Calculated properties

Task: estimate the PBEsol result for Si: silicon with 2 Pt and 2 H added, structure ca6f9c.
Answer: energy difference ΔE with respect to the starting configuration -0.90 eV

Task: estimate the PBEsol result for HfO2: polar orthorhombic HfO2 with 1 La and 1 Zr added, and 2 Hf and 1 O removed, in charge state −2, structure 9c6bd9.
Answer: energy difference ΔE with respect to the starting configuration -0.39 eV